Computed values

TlInZnSiTe4 in I222, +1.5% uniaxial deformation along [100] by r²SCAN → calculated Eg^dir 0.500 eV
In4GaSb5 in R3m by r²SCAN → lowest zone-center optical phonon frequency (negative if imaginary) 26.78 cm⁻¹, directionally averaged lattice thermal conductivity κL at 300 K 11.44 W/m·K, lattice thermal conductivity perpendicular to the c axis at 300 K 12.01 W/m·K, κl,avg (300 K, no isotope scattering) 11.52 W/m·K
Pb2SnSeS2 in C2/c by MACE-MPA-0 (machine-learned potential) (remark: without LO-TO splitting) → highest optical phonon frequency at Γ 202 cm⁻¹
Bi2OSeCl2 in Cm by rVV10 → volume 25 Å³/atom
SrCa2F6 in P-31m, +1.6% (0001) biaxial strain, out-of-plane dimension fixed by HSE06 → calculated Eg^dir 8.610 eV, strain energy 3.953 meV atom⁻¹, average of the two in-plane principal stresses (tension taken as positive) 2.241 GPa
VF3 in Pm-3m by PBEsol+DMFT → calculated bandgap 2.7 eV
NaAsS2 in Cc by r²SCAN → formation energy per atom -0.7 eV per atom
CuBiOTe in P4/nmm, -1.5% uniaxial deformation along [100] by r²SCAN → lowest zone-center optical phonon frequency (negative if imaginary) 33.82 cm⁻¹